crystal; symmetry; system; functional; remark; result
near-interface V_Si at SiO2/4H-SiC(1-100); -; site coordinated to 4 C in the 4H-SiC layer, at a distance of 3.7 Å from interface 1; TASK; "one site in one model; the same calculation in HSE06 missed its lab check"; "effective Hubbard correlation energy U of the defect at charge -2 0.69 eV; effective Hubbard correlation energy U of the defect at charge -3 0.46 eV"
wurtzite AlN; P63mc; Li on Al's site next to Si on Al's site, charge 0, spin 1/2, about C1 symmetry, nucleus: N with 4 Al at 1.89 to 1.91 Å, 2.89 Å from the atom with the most spin; r2SCAN on HSE06 geometries; in a test radical the isotropic part was over 25% off the all-electron value; "isotropic hyperfine parameter A_iso of ¹⁴N 4.21 MHz; ¹⁴N anisotropic hyperfine constant b (A∥ = a + 2b) 2.62 MHz"
α-quartz GeO2; P3121; F on O's site next to interstitial H, charge 0, C1 symmetry, local vibrational mode: the 3rd highest of 3, a bend or wag of H across its bond to Ge, in a phonon gap; PBEsol at r2SCAN's lattice; "its lab check passed, but had no case like this; may lie within the host's longitudinal optical band"; harmonic wavenumber 602 cm⁻¹
gallium nitride (GaN); -; Li substituting for Ga neighboring Sc substituting for Ga, charge -1, spin 1/2, about C1 symmetry, nucleus: N with 4 Ga at 1.95 to 1.96 Å, 2.99 Å from the atom with the most spin; HSE; -; "isotropic hyperfine parameter A_iso of ¹⁴N 4.13 MHz; ¹⁴N anisotropic hyperfine constant b (A∥ = a + 2b) 2.53 MHz; quadrupolar coupling constant CQ for nitrogen-14 0.15 MHz; quadrupole asymmetry parameter 0.54; Voronoi spin population of the atom 0.044 electrons; l = 0 projected spin population in the atom's PAW sphere 0.002 electrons"
hydroxylated α-Al2O3(0001), with 15.3 bridging OH per nm²; -; "C atom (in a molecule with no bond to the surface; bonded to 3 H and N; one of 6 alike) of intact adsorbed ZrCp(NMe2)3, coverage 0.73 per nm²"; r2SCAN ΔSCF on r2SCAN+rVV10 geometries; its lab check passed, but had no case like this; C 1s binding energy (referenced to the vacuum level of the adsorbate-free surface, calibrated to one measured line) 289.59 eV
α-quartz SiO2; P3221; Ga on Si's site next to S on O's site, charge +2, spin 1/2, about C1 symmetry, nucleus: Si with 3 O at 1.58 to 1.60 Å and 1 S at 2.35 Å, 2.35 Å from the atom with the most spin; HSE; the isotropic part lacks core polarization; "eigenvalue of A(²⁹Si) closest to zero 18.8 MHz; middle principal silicon-29 HFC value by magnitude 19.5 MHz; largest-magnitude principal value of the ²⁹Si hyperfine tensor 21.6 MHz"
a-CaMgSi2O6; -; reaction Si-O + NH3 → Si-NH2 + H-O of one molecule with one Si-O bond, TS for attack on Si with 5 O ligands, at one bond of length 1.7 Å selected for a low transition state, leaving O attached to 2 Si at 126° relative to the bond; r2SCAN+rVV10; "a learned potential made the glass; other bonds change too"; "Si(attacked)–O(leaving) distance 2.36 angstrom; separation between the Si under attack and the incoming molecule's N 1.92 angstrom; d(N_molecule–H_transferred) 1.04 angstrom; distance between the leaving-group oxygen and the transferring hydrogen 1.65 angstrom"
freestanding Hf0.5Zr0.5O2 membrane with (112) faces and 8 cation layers, derived from the tetragonal P42/nmc polymorph; -; indices defined for lattice constants 3.6, 3.6, 5.2 Å, hafnium and zirconium occupying alternate planes, double-sided adsorption with 3 HCl per side in a 37 Å² cell; r2SCAN+rVV10; "not checked against measurements; it may have no barrier to the lower form; sensitive to the arrangement of H; only metastable"; "average net cation charge from Bader analysis in cation layer 7, counted from the termination with the higher vacuum level 2.66 e; average net cation charge from Bader analysis in cation layer 8, counted from the termination with the higher vacuum level 2.63 e"
monoclinic gallium oxide; -; N substituting for O neighboring Zn substituting for Ga, charge +2, spin 1, on the Ga site with 4 O at a mean 1.84 Å and the O site with 3 Ga at a mean 1.91 Å, about C1 symmetry, nucleus: Ga with 5 O at 1.89 to 2.05 Å, 3.05 Å from the atom with the most spin; HSE; the ground state is unsure; "⁶⁹Ga quadrupolar coupling constant CQ 28.1 MHz; quadrupole asymmetry parameter 0.79; Voronoi spin population of the atom 0.008 electrons; l = 0 projected spin population in the atom's PAW sphere 0.001 electrons; atomic p spin population ρp (PAW sphere) 0.003 electrons; d contribution to the site's PAW-sphere spin magnetisation 0.002 electrons"
H abstraction from adsorbed AlH3(N(CH3)3), giving AlH2(N(CH3)3)* + H*, on Al-terminated NiAl(100); -; -; harmonic transition-state theory on r2SCAN+rVV10//rev-vdW-DF2; the same calculation in rev-vdW-DF2 missed its lab check on barriers; "log10 of the forward rate constant in s⁻¹ at 200 °C 7.5; log10 of the forward rate constant in s⁻¹ at 300 °C 8.5; log10 of the forward rate constant in s⁻¹ at 400 °C 9.3; 300 °C reverse rate constant per site at unit coverages, log10(k/s⁻¹) 8.9; base-10 logarithm of the reactive sticking coefficient at 300 °C 0.0"
zb-GaN:Ca,Nb with Ca on 25% and Nb on 12.5% of cation sites; -; fully relaxed, single Ga30Ca12Nb6N48 SQS; HSE06 on r2SCAN+rVV10 geometries; not checked against measurements; "valence band offset relative to the wurtzite phase (anion-aligned) -0.02 eV; LUMO level relative to the wurtzite phase's LUMO, aligned at the anions -0.25 eV"
clean Ir(111) single-crystal surface; -; ordered monolayer of the carboxylic acid C13H10O2 (R-COOH → RCOO* + ½ H2, R = biphenyl-4-yl), 4.49 × 10¹⁴ molecules/cm², 2 per cell; r2SCAN+rVV10 on rev-vdW-DF2 geometries; "not checked against measurements; a thicker slab probably binds a little more strongly"; reaction energy per molecule relative to the uncoated surface and gas-phase molecules (negative = favorable) -1.63 eV